Computed values

Calculations on Cd2 Pb6 S1 Se6 Te1 (I4mm) with r2SCAN (remark: doubtful: the cell and its end members may not have kept one structure) yield an excess enthalpy over a mechanical mixture of P4mm Pb3CdSSe3 and P4mm Pb3CdTeSe3 of 5.098 meV atom⁻¹.